Simulation summary

PBEsol run on V solute atom at the [1-10]-axis Σ3 symmetric tilt CSL boundary on the (111) plane of bcc Mo, one solute atom per 0.69 nm² (remark: only its sign in r2SCAN was checked against measurements) finished: Rice-Wang change in cleavage work per impurity atom (negative when embrittling), impurity left in place on cleavage = 0.17 eV